First-principles data

crystal & symmetry & case & functional & result \\
\hline
Al$_{2}$As$_{3}$GaSi$_{2}$ & P6$_{3}$mc & - & r²SCAN+rVV10 & calculated density 3.82 g/cc; energy relative to the most stable decomposition products 40 meV atom⁻¹; cohesion energy 4.04 eV/atom \\
α-zinc phosphate & - & temperature: 300 & Boltzmann equation in the hybrid HSE06 & mean phonon thermal conductivity at 300 K from Boltzmann transport with the HSE06 hybrid functional 3.31 W/m-K; smallest principal value of the HSE06 BTE lattice thermal conductivity tensor at 300 K 2.60 W/m-K; κ$_{L}$,max/κ$_{L}$,min at 300 K (HSE06, BTE) 1.54; mean relative phonon linewidth at 300 K (BTE, HSE06) 2.53 %; proportion of lattice thermal conductivity due to interband phonon tunnelling at 300 K (Boltzmann transport, HSE06) 8.51 % \\
Cs$_{3}$Mg$_{3}$O$_{16}$VW$_{3}$ & R3c & - & r²SCAN+U & average volume per atom 17.9 Å³ per atom \\
TiNb2C3 & Immm & spin-orbit: if heavy & linear response in r²SCAN & electron-phonon coupling constant λ 0.65 \\